Q: What does rVV10 give for a sheet of TeSeF in P-1 (3 layers)?
A: The cleavage energy is 0.47 J/m2.